Calculated properties

DFT-LDA run on L12 Fe3Ge(111) surface, thickness t = 8.3 Å finished: electron work function = 4.97 eV
BEEF-vdW run on Al2Cu(010) surface (space group P21/m, no. 11), thickness t = 8.4 Å finished: electron work function = 4.44 eV
GGA-PBEsol run on Ti4RuAlN2(11-20) surface (space group P-6m2, no. 187), thickness t = 4.4 Å finished: electron work function = 3.75 eV
HSE06 hybrid DFT run on Ta2RuCoSi2(11-20) surface (space group R-3m, no. 166), thickness t = 7.8 Å finished: electron work function = 4.44 eV
r²SCAN-L run on HfVGa(100) surface (space group P4/nmm, no. 129), thickness t = 9.2 Å finished: electron work function = 3.92 eV
HISS run on Mg3VRh4(10-10) surface (space group R-3m, no. 166), thickness t = 6.2 Å finished: electron work function = 3.97 eV
HSE06 hybrid DFT run on CaNiPN(100) surface (space group P4/nmm, no. 129), thickness t = 7.2 Å finished: electron work function = 3.09 eV
r²SCAN+rVV10 run on Zr2CoNiSb2 (space group I-42d), (110) surface, 6.4 Å film finished: electron work function = 4.08 eV